DFT results

Crystal & Symmetry & measured & Theory & Remark & Result \\
\hline
scandium copper phosphide (ScCuP$_2$) & Fmm2, #42 & - & DFT-r2SCAN & - & ρ$_{calc}$ 4.67 g/cm³ \\
RbPtPaS3 & Cmcm & - & r2SCAN+rVV10 & - & ρ$_{calc}$ 6.97 g/cm³ \\
SrCoF6 & C2/m & - & r2SCAN+U & - & ρ$_{calc}$ 4.45 g/cm³ \\
LaAg(CO$_3$)$_2$ & C2/c, #15 & - & DFT-r2SCAN & elastically unstable & ρ$_{calc}$ 4.44 g/cm³ \\
cadmium chromium oxide (CdCrO$_4$) & C2/m, #12 & CdCrO4 (phase not stated): density 4.5 g/cm³ & DFT-r2SCAN & - & ρ$_{calc}$ 4.33 g/cm³ \\
Ra$_2$Cu$_2$Cm$_2$Ti$_2$O$_{11}$ & P4/mmm, #123 & - & r2SCAN+U & - & ρ$_{calc}$ 8.99 g/cm³; total moment μ$_{tot}$ 0.00 μB per formula unit; E$_{form}$ (SOC) -2.845 eV/atom \\
HoCuP2 & P4/nmm & - & DFT-r2SCAN & - & ρ$_{calc}$ 7.28 g/cm³ \\
BiHfSnO6 & P42nm & - & DFT-r2SCAN & - & ρ$_{calc}$ 8.35 g/cm³ \\
SrMgGe$_2$O$_6$ & C2/c, #15 & - & DFT-r2SCAN & - & ρ$_{calc}$ 4.04 g/cm³ \\
BaAu2O2 & I41/amd & - & DFT-r2SCAN & - & ρ$_{calc}$ 9.77 g/cm³ \\
6H-perovskite Ru2NdBa3O9 & P63/mmc & - & DFT-r2SCAN & - & ρ$_{calc}$ 6.55 g/cm³ \\
niobium platinum nitride (Nb$_3$PtN) & Cmcm, #63 & - & DFT-r2SCAN & elastically unstable & ρ$_{calc}$ 10.9 g/cm³ \\
intermetallic Zr$_5$Al$_3$ & P6$_3$/mcm, #193 & Zr5Al3 (phase not stated): density 5.392 g/cm³ (X-ray density) & DFT-r2SCAN & - & ρ$_{calc}$ 5.35 g/cm³ \\
ordered BaIn$_2$Ga$_{1.5}$Al$_{0.5}$ & P-4m2, #115 & - & DFT-r2SCAN & - & ρ$_{calc}$ 6.12 g/cm³ \\
ordered Ba$_{0.2}$Sr$_{0.1}$Ca$_{0.7}$ & Cmmm, #65 & - & DFT-r2SCAN & - & ρ$_{calc}$ 2.15 g/cm³ \\
As$_2$Se$_5$ & Fdd2, #43 & As2Se5 (amorphous, glass): density 4.53 g/cm³ & r2SCAN+rVV10 & - & ρ$_{calc}$ 4.22 g/cm³ \\
intermetallic Sr$_2$Rh$_3$CuBi$_4$ & P-4m2, #115 & - & r2SCAN+rVV10 & - & ρ$_{calc}$ 9.60 g/cm³ \\
silver cadmium gallium selenide (AgCd$_2$GaSe$_4$) & Pm, #6 & AgCd2GaSe4 (orthorhombic wurtzite superstructure): density 5.763 g/cm³ (calculated from lattice parameters) & r2SCAN+rVV10 & - & ρ$_{calc}$ 5.57 g/cm³ \\
lanthanum silver silicide (La$_5$AgSi$_2$) & I4/mcm, #140 & - & DFT-r2SCAN & - & ρ$_{calc}$ 5.96 g/cm³ \\
Sn$_3$SeS$_2$ & Immm, #71 & - & r2SCAN+rVV10 & - & ρ$_{calc}$ 5.52 g/cm³ \\
nickel manganese oxide (NiMn$_4$O$_8$) & C2/m, #12 & - & r2SCAN+U & - & ρ$_{calc}$ 4.76 g/cm³ \\
silver niobium fluoride (AgNbF$_6$) & C2/m, #12 & - & DFT-r2SCAN & - & ρ$_{calc}$ 4.02 g/cm³ \\
bismuth ruthenium oxide (BiRuO$_4$) & P2$_1$/c, #14 & - & DFT-r2SCAN & elastically unstable & ρ$_{calc}$ 8.21 g/cm³ \\
intermetallic Ba$_2$Pd$_3$AuBi$_4$ & P-4m2, #115 & - & r2SCAN+rVV10 & - & ρ$_{calc}$ 10.2 g/cm³ \\